Relaxed structures from a DFT study of the reaction N-H* + N-Ga(NH2)2* → (N)2Ga(NH2)* + NH3 (condensation; following N-H* + GaMe3 → N-GaMe2* + CH4 and then N-GaMe2* + NH3 → N-GaMe(NH2)* + CH4 and then N-GaMe(NH2)* + NH3 → N-Ga(NH2)2* + CH4; the grafted Ga is bonded to one N and one NH2 of the surface) on AlN(10-10), with one NH2 on each top Al and one H on each top N

They can include metastable forms and reference structures, such as a clean host or a free molecule. Learned potentials proposed many of the starting structures, and made any amorphous part.

A slab (Al48GaH36N61), relaxed in r2SCAN+rVV10 with the first 72 atoms held:
146
Lattice="10.556 0 0 -4.6852 8.7729 0 0 0 27.5" pbc="T T F"
H 1.182 0.505 6
H 3.92 1.971 6
H 6.657 3.428 6
H -1.161 4.895 6
H 1.577 6.352 6
H 4.315 7.818 6
H 2.739 0.37 6.476
H 5.476 1.83 6.475
H 8.215 3.294 6.476
H 0.396 4.754 6.476
H 3.135 6.218 6.476
H 5.872 7.679 6.476
N 1.778 0.233 6.77
N 4.515 1.695 6.77
N 7.253 3.156 6.77
N -0.566 4.62 6.77
N 2.173 6.081 6.771
N 4.91 7.544 6.77
H 8.093 1.277 7.665
H 0.274 2.738 7.665
H 3.012 4.201 7.665
H 5.75 5.662 7.665
H -2.068 7.125 7.665
H 0.67 8.586 7.665
Al 1.391 0.721 8.49
Al 4.128 2.183 8.49
Al 6.866 3.645 8.49
Al -0.952 5.107 8.49
Al 1.786 6.569 8.49
Al 4.524 8.031 8.49
N 8.298 0.921 8.608
N 0.48 2.384 8.607
N 3.218 3.846 8.607
N 5.956 5.308 8.607
N -1.863 6.77 8.607
N 0.875 8.232 8.607
N 3.023 0.95 9.423
N 5.761 2.412 9.423
N -2.057 3.875 9.423
N 0.681 5.337 9.423
N 3.418 6.799 9.423
N -4.4 8.261 9.423
Al 6.633 0.752 9.457
Al 9.371 2.214 9.457
Al 1.553 3.676 9.457
Al 4.29 5.138 9.457
Al 7.028 6.6 9.457
Al -0.79 8.062 9.457
Al 0.003 0.001 11.213
N 6.924 0.212 11.232
Al 2.741 1.463 11.213
N -0.894 1.674 11.232
Al 5.479 2.925 11.213
N 1.844 3.136 11.232
Al -2.339 4.387 11.213
N 4.581 4.598 11.232
Al 0.398 5.849 11.213
N -3.237 6.06 11.232
Al 3.136 7.311 11.213
N -0.499 7.522 11.232
Al 5.278 0.001 12.131
N 1.648 0.214 12.116
Al 8.016 1.463 12.131
N 4.386 1.676 12.116
Al 0.198 2.925 12.131
N 7.124 3.138 12.116
Al 2.936 4.387 12.131
N -0.694 4.6 12.116
Al 5.673 5.849 12.131
N 2.043 6.062 12.116
Al -2.145 7.311 12.131
N 4.781 7.524 12.116
Al 1.373 0.732 13.91
N 8.295 0.948 13.92
Al 4.109 2.198 13.905
N 0.482 2.406 13.926
Al 6.843 3.654 13.911
N 3.217 3.87 13.92
Al -0.982 5.117 13.896
N 5.954 5.328 13.92
Al 1.766 6.574 13.905
N -1.87 6.796 13.919
Al 4.501 8.044 13.901
N 0.874 8.253 13.922
Al 6.651 0.731 14.822
N 3.025 0.95 14.81
Al -1.168 2.2 14.819
N 5.749 2.399 14.815
Al 1.578 3.658 14.83
N -2.067 3.871 14.809
Al 4.31 5.118 14.824
N 0.659 5.316 14.774
Al -3.513 6.58 14.825
N 3.417 6.795 14.797
Al -0.776 8.046 14.816
N 6.144 8.251 14.8
Al 0.368 5.864 16.538
Al 10.531 0.02 16.568
N 6.938 0.229 16.617
Al 2.744 1.485 16.589
N -0.888 1.683 16.61
Al 5.467 2.93 16.596
N 1.887 3.149 16.635
Al -2.356 4.416 16.588
N 4.596 4.589 16.612
N -3.229 6.076 16.619
Al 3.092 7.317 16.577
N -0.51 7.525 16.606
N 1.632 0.219 17.39
N 7.13 3.121 17.428
N -0.686 4.572 17.431
N 1.978 6.081 17.354
N 4.775 7.495 17.432
Al 8.038 1.476 17.531
N 4.421 1.606 17.494
Al 0.236 2.901 17.535
Al 2.947 4.473 17.527
Al -2.15 7.347 17.538
Al 0.642 8.677 17.543
Al 5.695 5.815 17.558
H 1.439 0.606 18.326
H 6.913 3.547 18.347
H 4.238 1.936 18.445
H -0.785 4.865 18.412
H 4.605 7.76 18.403
N 0.638 2.35 19.242
N 6.11 5.253 19.243
N 8.226 1.101 19.329
N 3.04 4.748 19.331
Ga 1.706 6.097 19.319
N -1.863 7.262 19.324
N 1.198 8.089 19.297
H 1.417 2.862 19.646
H 1.998 8.688 19.568
H 9.086 0.713 19.696
H 6.896 5.688 19.71
H -1.391 6.498 19.796
H -0.098 2.318 19.935
H 5.334 5.153 19.883
H -2.541 7.68 19.948
H 7.954 1.841 19.967
H 0.448 8.2 19.976
H 3.277 4.224 20.162
N 0.257 5.501 20.386
H 0.453 4.587 20.776
H 0.037 6.115 21.163

A slab (Al48GaH36N61), relaxed in r2SCAN+rVV10 with the first 72 atoms held:
146
Lattice="10.556 0 0 -4.6852 8.7729 0 0 0 27.5" pbc="T T F"
H 1.182 0.505 6
H 3.92 1.971 6
H 6.657 3.428 6
H -1.161 4.895 6
H 1.577 6.352 6
H 4.315 7.818 6
H 2.739 0.37 6.476
H 5.476 1.83 6.475
H 8.215 3.294 6.476
H 0.396 4.754 6.476
H 3.135 6.218 6.476
H 5.872 7.679 6.476
N 1.778 0.233 6.77
N 4.515 1.695 6.77
N 7.253 3.156 6.77
N -0.566 4.62 6.77
N 2.173 6.081 6.771
N 4.91 7.544 6.77
H 8.093 1.277 7.665
H 0.274 2.738 7.665
H 3.012 4.201 7.665
H 5.75 5.662 7.665
H -2.068 7.125 7.665
H 0.67 8.586 7.665
Al 1.391 0.721 8.49
Al 4.128 2.183 8.49
Al 6.866 3.645 8.49
Al -0.952 5.107 8.49
Al 1.786 6.569 8.49
Al 4.524 8.031 8.49
N 8.298 0.921 8.608
N 0.48 2.384 8.607
N 3.218 3.846 8.607
N 5.956 5.308 8.607
N -1.863 6.77 8.607
N 0.875 8.232 8.607
N 3.023 0.95 9.423
N 5.761 2.412 9.423
N -2.057 3.875 9.423
N 0.681 5.337 9.423
N 3.418 6.799 9.423
N -4.4 8.261 9.423
Al 6.633 0.752 9.457
Al 9.371 2.214 9.457
Al 1.553 3.676 9.457
Al 4.29 5.138 9.457
Al 7.028 6.6 9.457
Al -0.79 8.062 9.457
Al 0.003 0.001 11.213
N 6.924 0.212 11.232
Al 2.741 1.463 11.213
N -0.894 1.674 11.232
Al 5.479 2.925 11.213
N 1.844 3.136 11.232
Al -2.339 4.387 11.213
N 4.581 4.598 11.232
Al 0.398 5.849 11.213
N -3.237 6.06 11.232
Al 3.136 7.311 11.213
N -0.499 7.522 11.232
Al 5.278 0.001 12.131
N 1.648 0.214 12.116
Al 8.016 1.463 12.131
N 4.386 1.676 12.116
Al 0.198 2.925 12.131
N 7.124 3.138 12.116
Al 2.936 4.387 12.131
N -0.694 4.6 12.116
Al 5.673 5.849 12.131
N 2.043 6.062 12.116
Al -2.145 7.311 12.131
N 4.781 7.524 12.116
Al 1.374 0.741 13.9
N 8.294 0.94 13.916
Al 4.107 2.199 13.905
N 0.471 2.413 13.933
Al 6.853 3.658 13.908
N 3.204 3.865 13.923
Al -0.96 5.117 13.926
N 5.95 5.324 13.918
Al 1.76 6.58 13.906
N -1.868 6.784 13.914
Al 4.508 8.04 13.897
N 0.86 8.252 13.91
Al 6.639 0.734 14.795
N 3.017 0.95 14.807
Al 9.377 2.184 14.836
N 5.757 2.414 14.804
Al 1.561 3.671 14.841
N -2.058 3.862 14.822
Al 4.304 5.107 14.823
Al 7.045 6.567 14.814
N 3.416 6.781 14.773
Al -0.785 8.033 14.811
N -4.393 8.253 14.78
N 0.682 5.35 14.853
Al -0.001 0.024 16.543
Al 3.132 7.312 16.536
N 6.879 0.185 16.558
Al 2.715 1.524 16.572
N 9.629 1.653 16.635
Al 5.477 2.954 16.585
N 1.819 3.175 16.642
Al -2.338 4.378 16.607
N 4.567 4.593 16.617
N 7.324 6.028 16.599
N -0.527 7.513 16.601
Al 0.455 5.902 16.67
N 4.834 7.483 17.341
Al 5.227 0.009 17.448
N 1.663 0.209 17.404
N 4.386 1.676 17.414
N 7.155 3.063 17.479
N -0.667 4.597 17.469
Al 5.683 5.817 17.525
Al -2.172 7.288 17.511
Al 7.983 1.329 17.589
Al 0.177 2.891 17.557
Al 2.92 4.435 17.604
N 2.104 6.173 17.6
H 1.447 0.566 18.344
H 4.208 2.073 18.348
H 4.614 7.891 18.265
H 6.944 3.471 18.401
H -0.842 4.897 18.432
N 7.987 0.28 19.112
N 5.894 5.225 19.245
N 0.297 2.254 19.273
N 3.16 3.703 19.269
N -2.004 6.822 19.288
Ga 2.332 7.368 19.286
N 0.551 8.198 19.251
H 2.52 2.964 19.538
H -0.235 7.563 19.455
H -0.385 1.564 19.566
H 5.184 4.568 19.557
H -2.5 5.976 19.553
H 5.253 0.163 19.948
H 8.218 0.613 20.043
H 3.202 4.372 20.035
H 6.006 5.895 19.994
H -2.263 7.517 19.981
H 0.489 2.853 20.064
N 2.798 6.383 20.804
H 1.992 5.991 21.28
H 3.289 6.948 21.487

A slab (Al48GaH36N61), relaxed in r2SCAN+rVV10 with the first 72 atoms held:
146
Lattice="10.556 0 0 -4.6852 8.7729 0 0 0 27.5" pbc="T T F"
H 1.182 0.505 6
H 3.92 1.971 6
H 6.657 3.428 6
H -1.161 4.895 6
H 1.577 6.352 6
H 4.315 7.818 6
H 2.739 0.37 6.476
H 5.476 1.83 6.475
H 8.215 3.294 6.476
H 0.396 4.754 6.476
H 3.135 6.218 6.476
H 5.872 7.679 6.476
N 1.778 0.233 6.77
N 4.515 1.695 6.77
N 7.253 3.156 6.77
N -0.566 4.62 6.77
N 2.173 6.081 6.771
N 4.91 7.544 6.77
H 8.093 1.277 7.665
H 0.274 2.738 7.665
H 3.012 4.201 7.665
H 5.75 5.662 7.665
H -2.068 7.125 7.665
H 0.67 8.586 7.665
Al 1.391 0.721 8.49
Al 4.128 2.183 8.49
Al 6.866 3.645 8.49
Al -0.952 5.107 8.49
Al 1.786 6.569 8.49
Al 4.524 8.031 8.49
N 8.298 0.921 8.608
N 0.48 2.384 8.607
N 3.218 3.846 8.607
N 5.956 5.308 8.607
N -1.863 6.77 8.607
N 0.875 8.232 8.607
N 3.023 0.95 9.423
N 5.761 2.412 9.423
N -2.057 3.875 9.423
N 0.681 5.337 9.423
N 3.418 6.799 9.423
N -4.4 8.261 9.423
Al 6.633 0.752 9.457
Al 9.371 2.214 9.457
Al 1.553 3.676 9.457
Al 4.29 5.138 9.457
Al 7.028 6.6 9.457
Al -0.79 8.062 9.457
Al 0.003 0.001 11.213
N 6.924 0.212 11.232
Al 2.741 1.463 11.213
N -0.894 1.674 11.232
Al 5.479 2.925 11.213
N 1.844 3.136 11.232
Al -2.339 4.387 11.213
N 4.581 4.598 11.232
Al 0.398 5.849 11.213
N -3.237 6.06 11.232
Al 3.136 7.311 11.213
N -0.499 7.522 11.232
Al 5.278 0.001 12.131
N 1.648 0.214 12.116
Al 8.016 1.463 12.131
N 4.386 1.676 12.116
Al 0.198 2.925 12.131
N 7.124 3.138 12.116
Al 2.936 4.387 12.131
N -0.694 4.6 12.116
Al 5.673 5.849 12.131
N 2.043 6.062 12.116
Al -2.145 7.311 12.131
N 4.781 7.524 12.116
Al 1.371 0.733 13.907
N 8.291 0.944 13.918
Al 4.105 2.193 13.903
N 0.477 2.407 13.922
Al 6.848 3.657 13.905
N 3.209 3.867 13.921
Al -0.965 5.122 13.911
N 5.95 5.328 13.919
Al 1.763 6.579 13.909
N -1.866 6.792 13.918
Al 4.502 8.046 13.9
N 0.87 8.252 13.919
Al 6.645 0.729 14.819
N 3.019 0.943 14.805
Al -1.171 2.194 14.821
N 5.752 2.405 14.799
Al 1.564 3.658 14.831
N -2.058 3.87 14.798
Al 4.303 5.114 14.817
N 0.678 5.335 14.83
Al -3.513 6.581 14.815
N 3.416 6.791 14.799
Al -0.774 8.035 14.827
N 6.145 8.253 14.798
Al -0.013 0.028 16.572
N 6.917 0.209 16.608
Al 2.728 1.486 16.578
N 9.651 1.673 16.607
Al 5.458 2.943 16.57
N 1.841 3.143 16.625
Al -2.334 4.416 16.571
N 4.571 4.596 16.61
Al 0.412 5.873 16.628
N -3.235 6.062 16.599
Al 3.122 7.327 16.565
N -0.5 7.515 16.616
N 1.657 0.188 17.395
N 4.395 1.658 17.441
N 7.131 3.128 17.387
N 4.799 7.498 17.432
Al 8.011 1.459 17.535
Al 2.937 4.382 17.54
N -0.676 4.568 17.451
Al 5.696 5.806 17.52
N 2.077 6.075 17.507
Al -2.142 7.293 17.542
Al 0.212 2.883 17.57
Al 0.58 8.758 17.552
H 1.431 0.55 18.33
H 6.966 3.491 18.329
H 4.169 2.051 18.367
H -0.907 4.907 18.395
H 4.661 7.761 18.413
Ga 2.053 6.863 19.249
N 8.191 1.248 19.331
N 0.466 2.302 19.268
N 3.171 3.801 19.27
N 5.905 5.288 19.269
N -1.939 6.781 19.285
N 0.751 8.131 19.268
H 5.522 4.411 19.596
H -0.364 1.972 19.749
H 2.292 3.587 19.729
H 6.816 5.411 19.697
H -1.074 7.165 19.665
H 8.391 0.371 19.799
H 1.291 2.12 19.814
H 7.551 1.758 19.927
H 3.669 4.391 19.921
H -2.672 7.012 19.945
H 5.545 0.011 20.036
H 4.291 6.31 20.269
N 3.478 6.914 20.38
H 3.329 7.171 21.345
